According to HSE06, TlMoOCl4 (space group C2) (+2% uniaxial strain parallel to [001]) has a net magnetic moment of 0.1 μB per atom. At the r2SCAN level, Cr3GaTiSe8 (chromium gallium titanium selenide) (space group R3m) (↑↑↓ spin order) shows a net magnetic moment of 0.2 μB per atom. At the r2SCAN+D3(BJ)-ATM level, the V-Sn compound V2Sn (space group Cmcm) shows a volume of 16 Å³ per atom. At the HSE06 level, La2SnO2 (lanthanum tin oxide) (space group I4/mmm) shows a density of states within about 0.2 eV of the Fermi level of 0.222 states/eV per atom, a shear modulus (Hill average) of 34.00 GPa, a Young's modulus (Hill average) of 85.23 GPa, an elastic constant C11 of 122.7 GPa, an elastic constant C12 of 31.23 GPa and an elastic constant C13 of 30.54 GPa. At the PBEsol level, Ba2PdS (space group Fd-3m) shows a mean electron effective mass of 0.30 electron masses. At the PBEsol level, the Hf-Ti-Zr-Sn compound HfTiZr4Sn4 (space group P4/m) (remark: without LO-TO splitting) shows a highest zone-center phonon frequency of 243 cm⁻¹. At the r2SCAN level, Cu4CaSbAs (space group Cmmm) shows a volume of 17 Å³ per atom. According to r2SCAN, ordered Ta0.5Nb0.5W3 (space group P4/mmm) has a volume of 16 Å³ per atom. According to HSE06+D3(BJ), AsFCl2 (space group Cm) (remark: doubtful: it includes the strain energy of another functional's geometry) has a formation energy of -1.2 eV per atom. At the MACE-MPA-0 (machine-learned potential) level, Sr2ZrRuO6 (strontium zirconium ruthenium oxide) (space group Fm-3m) (remark: without LO-TO splitting) shows a highest zone-center phonon frequency of 764 cm⁻¹. At the HSE06+BSE level, C8H14O4 (space group P1) (at 2 GPa) shows a binding energy of the lowest direct exciton of 3.796 eV, an energy of the lowest bright exciton of 5.928 eV and a refractive index at 589 nm with excitons of 1.705. At the N12 level, the V-Rh-Au compound VRhAu (space group I4mm) shows a formation energy of -0.1 eV per atom. At the PBEsol level, InWN3 (indium tungsten nitride) (space group Pmc2_1) shows a mean electron effective mass of 0.51 electron masses. According to HSE06, Al2In3N2As3 (space group R3m) (lattice fixed to that of In3Al2N2P3) has a density of states within about 0.2 eV of the Fermi level of 0.048 states/eV per atom. At the HSE06+BSE level, C6H12N2O4 (space group P-1) shows a binding energy of the lowest direct exciton of 2.861 eV, an energy of the lowest bright exciton of 3.932 eV and an onset of strong absorption (10 per μm) of 3.921 eV. According to PBEsol, GaIn5As2Sb4 (space group Pm) (-0.5% uniaxial strain parallel to [010]) has a volume of 25 Å³ per atom. At the PBEsol level, Ta7Ru (space group I4/mmm) shows a density of states within about 0.2 eV of the Fermi level of 0.839 states/eV per atom, a shear modulus (Hill average) of 77.10 GPa, a Young's modulus (Hill average) of 207.5 GPa, an elastic constant C11 of 321.1 GPa, an elastic constant C12 of 176.4 GPa and an elastic constant C13 of 173.2 GPa. According to MACE-MPA-0 (machine-learned potential), Ta5V3N8 (tantalum vanadium nitride) (space group Amm2) has a shear modulus (Hill average) of 161.2 GPa, a Young's modulus (Hill average) of 409.5 GPa, a Poisson's ratio (Hill average) of 0.270, a longitudinal speed of sound in a polycrystal of 6.472 km/s, a transverse speed of sound in a polycrystal of 3.632 km/s and an elastic Debye temperature of 559.8 K. According to LAK, the Ti-Nb-Al compound Ti6NbAl5 (space group P2/m) (at 12 GPa) has a density of states within about 0.4 eV of the Fermi level of 0.677 states/eV per atom. At the PBEsol+DMFT level, the Cr-Fe-Ir compound CrFeIr2 (space group Pmmm) ((001)-plane biaxial strain: +3%, cell clamped out of plane) shows a largest lasting moment of a d shell in the paramagnet of 1.782 μB, a largest instantaneous moment of a d shell of 2.397 μB and a mass enhancement of the quasiparticles of 2.842. At the TASK level, CsNaMnH6 (space group F-43m) shows a net magnetic moment of 0.3 μB per atom. At the HSE06 level, CoSb2-type iridium pernitride (-0.5% uniaxial strain parallel to [010]) shows a calculated smallest direct gap of 1.757 eV, a hole mass (harmonic mean over directions) of 0.385 m_e, an energy relative to the unstrained cell of 0.693 meV/atom and a uniaxial stress, positive in tension of -4.611 GPa. At the PBEsol level, ScZrTaO6 (scandium zirconium tantalum oxide) (space group P4_2nm) shows a volume of 12 Å³ per atom. According to rVV10, CH7P7O4 (space group Pc) (-1% biaxial strain in the (100) plane) has a mean electron effective mass of 2.73 electron masses. According to r2SCAN, B2 CdAg (+2.25% (001) biaxial strain) (remark: without LO-TO splitting) has a highest zone-center phonon frequency of 133 cm⁻¹. At the r2SCAN level, Hg4Zn2S3Te3 (space group P3m1) (at 3 GPa) shows a lattice constant a of 4.237 Å, a lattice constant c of 20.78 Å, a density of 7.259 g/cm³ and a mean distance to the nearest neighbour of 2.482 Å. According to PBEsol, Ag2Al (space group Pmmn) (-1% biaxial strain in the (001) plane) has a volume of 16 Å³ per atom. At the LDA level, WC (tungsten carbide) (space group P4/nmm) (+0.75% (100) biaxial strain) shows a density of states within about 0.2 eV of the Fermi level of 0.489 states/eV per atom and a mean Fermi velocity of 6.987 10⁵ m/s. According to PBEsol, Rb3SiTe3 (space group C2/m) has a density of 3.966 g/cm³, a mean distance to the nearest neighbour of 2.965 Å, a lattice constant a of 9.833 Å, a lattice constant b of 14.07 Å, a lattice constant c of 9.010 Å and a β of the conventional cell of 116.3 °. According to r2SCAN, NbPt2Co (space group P4/mmm) has an elastic constant C13 of 197.3 GPa, an elastic constant C33 of 409.6 GPa, an elastic constant C44 of 145.5 GPa, a Poisson's ratio (Hill average) of 0.291, a longitudinal speed of sound in a polycrystal of 5.325 km/s and a transverse speed of sound in a polycrystal of 2.893 km/s. According to PBEsol, Sn2MgO3 (space group Pmn21) (+1% biaxial strain in the (001) plane) has a volume of 19 Å³ per atom. According to PET-OMAD-S (machine-learned potential), Ga4InPAs4 (space group R3m) (remark: without LO-TO splitting) has a highest zone-center phonon frequency of 348 cm⁻¹.